Calculated properties

Compound & Space group & System & Theory & Remark & Result \\
\hline
atomic O adsorbed on N-terminated ε-TaN(10-11) & - & - & optB88-vdW//rev-vdW-DF2 & the same calculation in rev-vdW-DF2 missed its lab check & formation energy relative to H$_{2}$O(g) and H$_{2}$(g) -2.41 eV \\
amorphous In-Zn-O with In:Zn = 1:2 & - & O atom (bonded to 2 In and 2 Zn; 2.96 Å from the defect) at interstitial H (charge -1; as a hydroxyl; nearest metals Zn at 2.3 Å, Zn at 2.4 Å, Zn at 2.5 Å, In at 2.8 Å and Zn at 3.0 Å) & r²SCAN & such values missed their lab check; a learned potential made the glass; metals trap two of the electrons, and in HSE06 such forms are almost never as stable as charge +1 & C_Q (e²qQ/h) of ¹⁷O 3.32 MHz; EFG asymmetry parameter η 0.55 \\
free-standing (001) nanosheet of β-Ga$_{2}$O$_{3}$ (C2/m) containing 6 layers of cations & - & indexed on a 12.2 × 3.0 × 5.8 Å cell, 2×1 cell, with 1 × (O replaced by 2 Cl) on each face per 37 Å² cell & r2SCAN+rVV10 & not checked against measurements & cation sublattice layer spacing L1–L2 (L1 at the surface, both faces averaged) 2.715 angstrom; cation sublattice layer spacing L2–L3 (L1 at the surface, both faces averaged) 2.930 angstrom; cation sublattice layer spacing L3–L4 (L1 at the surface, both faces averaged) 2.712 angstrom \\
a-InGaZnO (In:Ga:Zn = 4:2:3) & - & In atom (neighbours O at 2.10, 2.19, 2.28, 2.32 and 2.42 Å; H at 1.77 Å; nearest metal Ga at 3.10 Å; 1.77 Å from the defect) at interstitial H (charge -1; as H on metal; nearest metals In at 1.8 Å, In at 2.2 Å, Zn at 2.4 Å, In at 2.5 Å and In at 3.1 Å) & HSE06 ΔSCF on r2SCAN geometries & not checked against measurements; a learned potential made the glass; usually not the lowest form at this charge; without the cell's charged background, about 0.2 eV higher per unit of positive charge & indium 3d core-level binding energy minus its mean value in the film without defects 0.20 eV \\
the reaction RhCl3* → RhCl2* + Cl* on Si-terminated MnP-type RhSi(011) (axes b < a < c) precovered with 3.8 N(CH3)2 per nm² & - & 1.58 nm² cell & harmonic transition-state theory on r2SCAN+rVV10//rev-vdW-DF2 & the same calculation in rev-vdW-DF2 missed its lab check on clean surfaces' barriers; the layer rearranges into a higher form than its reference, and a lower one may exist; may be too fast, as any rise to the separated fragments isn't counted & log10 γ (reaction probability per gas-phase collision with the surface, no blocking by the layer, 300 °C) 0.0 \\
Cu & Fm-3m & Mo-P pair (Mo on Cu's site and P on Cu's site), 108-site supercell, 3.58 Å apart, on lattice sites 3.57 Å apart, sharing 4 host neighbours & PBEsol on rescaled r2SCAN geometries & the same calculation in r2SCAN missed its lab check on indium's pairs in Cu and Ag & binding energy (positive for attraction) -0.103 eV \\
reaction Ir(acac)(CO)* → Ir(acac)* + CO* on Si-terminated IrSi(011) (axes b < a < c) & - & acac: acetylacetonate & harmonic transition-state theory on RPBE//rev-vdW-DF2 & the barrier may be far too high, as the path may not begin at the reactant's lowest pose & log10(k$_{f}$/s⁻¹) at 200 °C 1.4; log10(k$_{f}$/s⁻¹) at 300 °C 3.7; log10(k$_{f}$/s⁻¹) at 400 °C 5.4; lg(k$_{rev}$/s⁻¹) at 300 °C, site-normalised, unit coverages 9.5 \\
Ca-Ge co-doped wurtzite AlN with 4.17% Ca and 4.17% Ge on the cation sites & - & fully relaxed, single Al$_{44}$Ca$_{2}$Ge$_{2}$N$_{48}$ SQS & LDA & - & static k value perpendicular to the c-axis at fixed strain 8.35; static dielectric constant along c at fixed strain 9.88 \\
lone hafnium atom on a free-standing one-layer 1T-ZrS$_{2}$ membrane with one missing S atom in the top face & - & - & RPBE on r2SCAN+rVV10 geometries & the same calculation in r2SCAN+rVV10 missed its lab check; may not be converged & transition-state energy for penetration relative to the free atom -3.36 eV; ΔE$_{TS}$ for passing through the sheet (ref. adatom on pristine sheet) 1.61 eV \\
O$_{2}$_i molecule in a-In-Ga-Zn-O at an In:Ga:Zn atomic ratio of 1:3:2 & - & - & HISS & a learned potential made the glass; not checked against measurements, and a related check on crystals missed & standard deviation over sites beside voids of the effective correlation energy U 0.57 eV \\
gaseous MnMe & - & name: methylmanganese & binary-encounter-Bethe (BEB) theory on Hartree-Fock orbitals with an ωB97M-V threshold & not checked against measurements; Hartree-Fock's electronic state may differ from DFT's; a ground state's spin is unsure & total ionization cross section at an incident electron energy of 8 eV 0.332 Å²; total ionization cross section at an incident electron energy of 10 eV 0.812 Å²; total ionization cross section at an incident electron energy of 12 eV 1.44 Å²; total ionization cross section at an incident electron energy of 15 eV 2.42 Å²; total ionization cross section at an incident electron energy of 20 eV 4.01 Å²; total ionization cross section at an incident electron energy of 30 eV 5.94 Å² \\
free pair of neutral nitrogen and chromium atoms & - & vs. E$_{cm}$, classical scattering on the repulsive part of V(r), lowest state found & scalar-relativistic PBE0 & not checked against measurements & momentum-transfer cross section at 100 eV 1.87 Å²; momentum-transfer cross section at 300 eV 1.13 Å²; momentum-transfer cross section at 1000 eV 0.534 Å²; momentum-transfer cross section at 3000 eV 0.219 Å² \\